MnIr2 in Cmcm
functional: r2SCAN
formation energy: -0.2 eV/atom

MgMn8Si10O30 in P1
functional: HSE06
formation energy: -2.6 eV/atom

Ruddlesden-Popper Sr3Fe2O6
functional: r²SCAN+U
formation energy: -2.5 eV/atom
measured: formation enthalpy = -684.6 kcal/mol, or -2.699 eV/atom (298 K)

Ba2CuO2Br in R-3m
functional: r²SCAN+rVV10
formation energy: -2.3 eV/atom

EuPdHg2 in Cmcm
functional: r²SCAN+rVV10
formation energy: -0.6 eV/atom

Bi3SbS6 in P21/m
functional: r²SCAN+rVV10
formation energy: -0.4 eV/atom

SnBi4Po7 in P-3m1
functional: r²SCAN+rVV10
formation energy: -0.2 eV/atom

Y13Co2 in P-1
functional: r2SCAN
formation energy: 0.0 eV/atom

Na6CeO5 in Cmcm
functional: r2SCAN
formation energy: -2.0 eV/atom

Au2SnSeS2 in Cmc21
functional: r²SCAN+rVV10
formation energy: -0.2 eV/atom

NaLiZnS2 in P3m1
functional: r2SCAN
formation energy: -1.3 eV/atom

MgIn2Te2Se2 in C2
functional: r2SCAN
formation energy: -0.8 eV/atom

YNi2P2 in I4/mmm
functional: r2SCAN
formation energy: -1.1 eV/atom

Hf5B6 in Cmmm
functional: r2SCAN
formation energy: -0.9 eV/atom

FeSiB in C2/m
functional: r2SCAN
formation energy: -0.2 eV/atom

Hf3MoN4 in Pm-3m, no spin
functional: r2SCAN
formation energy: -1.5 eV/atom

CuNi3O4 in Cmmm
functional: r²SCAN+U
formation energy: -1.1 eV/atom

Sr2TeF2 in I4/mmm
functional: r2SCAN
formation energy: -3.4 eV/atom

Ba3SnRuO7 in Cmcm
functional: r2SCAN
formation energy: -2.3 eV/atom

FePd12Sn3 in P4/mmm
functional: r2SCAN
formation energy: -0.4 eV/atom

Bi12SnO20 in I23
functional: r2SCAN
formation energy: -1.3 eV/atom

MgSiAsP in Cc
functional: r²SCAN+rVV10
formation energy: -0.5 eV/atom

RuAsTe in P21/c
functional: r2SCAN
formation energy: -0.5 eV/atom

Mg2Ge2As3P in C2
functional: r2SCAN
formation energy: -0.4 eV/atom